When a (100)-oriented surface of calcium nitride (Ca₃N₂) (C2/m) (12.1 Å thick film) is calculated with GGA-PBEsol, the surface energy σ is 0.9 J/m². We ran optB88-vdW on the Sr-La compound SrLa₄ (I4/mmm) (remark: doubtful: it includes the strain energy of another functional's geometry) and found that its ΔE_f is 0.0 eV per atom. We ran r²SCAN+D3(BJ) on Ag₄Ca₄Te₄ICl₃ (Cm) and found that its ρ_calc is 4.888 g/cm3, its mean distance to the closest neighbouring atom is 2.837 Å, its lattice parameter a is 26.41 Å, its b-axis lattice constant is 4.463 Å, its c lattice constant is 7.736 Å and its angle β between the conventional lattice vectors a and c is 95.59 deg. We ran MACE-MPA-0 (machine-learned potential) on copper nickel antimonide (Cu₃Ni₃Sb₂) (Fmmm) and found that its ΔE_f is 0.0 eV per atom. When a Bi-on-Fe substitution (site 1 of 3) in Fe-Ga compound FeGa (R3̄m) (1 in every 13 substituted) is calculated with GGA-PBEsol, the DOS within ~0.4 eV of E_F is 0.713 states/eV per atom, the electron spin polarization in an energy window around E_F is -47.03 %, the M_tot per cell is 23.21 μB and the largest local magnetic moment (spin contribution) is 2.054 μB. When a Se-on-P substitution (site 1 of 4) in gallium aluminum phosphide (Ga₅AlP₆) (Pmm2) (1 in every 12 substituted) is calculated with r²SCAN+D4, the ΔE_sub is 0.9 eV. When nickel gold carbide (Ni₃AuC) (R3̄m) is calculated with optPBE-vdW, the net magnetization is 0.1 μB/atom. We ran DFT-LDA on a Ti-on-Zr substitution (site 1 of 2) in ordered Hf₀.₂Zr₀.₈N (I4/mmm) (25% Ti doping) and found that its DOS within ~0.4 eV of E_F is 0.366 states/eV per atom. When copper aluminum fluoride (CuAlF₆) (R3̄) is calculated with BLYP, the largest local magnetic moment (spin contribution) is 1.022 μB. When the neutral Ge self-interstitial in La₆GeAs₃S₂ (P1̄) (36-atom cell, chemical potentials of the pure elements) is calculated with HSE (remark: doubtful: it includes the strain energy of another functional's geometry), the E_form is 1.6 eV. We ran mBEEF on the La-Pt-Ag-Ga compound La₂Pt₄AgGa₃ (P4̄m2) and found that its DOS within ~0.4 eV of E_F is 0.493 states/eV per atom. When a Te-on-I substitution (next to 1 Li and 2 Sc) in lithium scandium iodide (LiScI₄) (C2/m) (1 in every 24 substituted) is calculated with TM, the M_tot per cell is 1 μB and the largest local magnetic moment (spin contribution) is 0.388 μB. When cesium tin bismuth antimonide (Cs₆Sn₂Bi₃Sb₃) (P1) is calculated with GGA-PBEsol (remark: doubtful: it relaxed to a cell whose proportions differ from the given one's by over 8%), the DOS within ~0.4 eV of E_F is 0.180 states/eV per atom and the energy relative to the composition-weighted average of Cs₃SnSb₃ and Cs₃SnBi₃ in their Cm forms is 4.05 meV per atom. We ran PET-MAD-S 1.6 (machine-learned potential) on a neutral Se antisite on the Sn site (site 2 of 2) in tantalum tin selenide (Ta₂Sn₃Se₁₀) (P1̄) (30-atom cell, chemical potentials of the pure elements) (remark: doubtful: it includes the strain energy of another functional's geometry) and found that its E_form is 1.8 eV. We ran vdW-DF-cx on a (010)-oriented surface of Ca-Zn compound Ca₃Zn (Pnma) (5.0 Å thick film) and found that its work function Φ is 1.2 eV. We ran r²SCAN on a (110)-oriented surface of barium lanthanum rhodium oxide (Ba₂LaRhO₆) (Fm3̄m) (12.0 Å thick film) and found that its net magnetization is 0.2 μB/atom.